Pt2Ru3V4 (space group C2/m) by r2SCAN meta-GGA => magnitude of the spin contribution to the ruthenium magnetic moment in the presence of SOC 0.22 μ_B, total spin moment M_spin with spin–orbit coupling (SOC) 2.13 μB per formula unit
TlFeC2O6 (space group R-3) by r²SCAN+U => volume 13.0 Å³ per atom
Pt2ErSi (space group Pnma) by r2SCAN meta-GGA => imaginary part of the interband dielectric function at 3 eV 13, imaginary part of the interband dielectric function at 5 eV 8.0
C4H5CdClN2O3 (space group P2_1/c) by r²SCAN+rVV10 shifted to the HSE06 gap => direct optical absorption onset E_onset at 1 μm⁻¹ 5.36 eV, computed onset energy in excess of the band gap Eg 0.01 eV, direct optical absorption onset E_onset at 10 μm⁻¹ 5.37 eV, direct-transition absorption coefficient α(589 nm) 0.00 per μm, ideal solar cell efficiency η (thickness L = 0.5 μm, direct absorption) 0.0 %
Cu3Al2Se6O18 (space group P2_1/c) by r²SCAN+U => formation energy -1.33 eV atom⁻¹
CrWSc (space group Imma) by r2SCAN meta-GGA => Sc 3d projected DOS at the Fermi level (states/eV per Sc atom) 1.01, W 5d projected DOS at the Fermi level (states/eV per W atom) 0.72, Cr 3d projected DOS at the Fermi level (states/eV per Cr atom) 0.83
Ga2CuIr4Mn (space group P4/mmm) by r2SCAN meta-GGA => formation energy -0.35 eV atom⁻¹
VMg2K3F9 (space group P-3m1) by r²SCAN+U => E_above_hull 0.0 meV/atom, ρ_calc 3.28 g/cm³
K4P4O8N4H4·4H2O (space group P2_1/c) by r2SCAN meta-GGA => computed electronic band gap 4.98 eV
PbO (space group Aem2) by r²SCAN+rVV10 => effective electron mass in the b direction 0.26 m_0, me*[001] 0.28 m_0, electron effective mass me* along the a direction 0.51 m_0
US4Cl (space group P-1) by HSE06 hybrid DFT => computed electronic band gap 1.73 eV
Pd4MgSr2Si3 (space group P-4m2) by r2SCAN meta-GGA => ħω_p 4.41 eV, RMS Fermi velocity 5.17 ×10⁵ m/s, ρλ 14.1 ×10⁻¹⁶ Ω m², minimum unscreened plasma frequency 3.58 eV, largest principal value of ωp 4.78 eV, ρλ product along the best axis 11.7 ×10⁻¹⁶ Ω m²
PuIBr (space group C2/m) by HSE06 hybrid DFT => computed electronic band gap 0.07 eV
Zn5Ag4Nb (space group P4/mmm) by r2SCAN meta-GGA => ħω_p 6.49 eV, RMS Fermi velocity 9.26 ×10⁵ m/s, ρλ 11.4 ×10⁻¹⁶ Ω m², minimum unscreened plasma frequency 5.56 eV, largest principal value of ωp 6.90 eV, ρλ product along the best axis 10.3 ×10⁻¹⁶ Ω m²
MoZnF6 (space group P-31c) by r²SCAN+U => Zn 3d electron count per atom (filled states) 10, Zn 3d-band center vs. VBM (occupied states) -4.34 eV, Mo 4d electron count per atom (filled states) 3.4, Mo 4d-band center vs. VBM (occupied states) -3.74 eV, F 2p electron count per atom (filled states) 5.6, F 2p-band center vs. VBM (occupied states) -4.32 eV
Sn2AgPdSr (space group I-4m2) by r2SCAN meta-GGA => imaginary part of the interband dielectric function at 0.5 eV 35, imaginary part of the interband dielectric function at 0.75 eV 15, imaginary part of the interband dielectric function at 1 eV 12, imaginary part of the interband dielectric function at 1.25 eV 11, imaginary part of the interband dielectric function at 1.5 eV 9.9, imaginary part of the interband dielectric function at 2 eV 7.0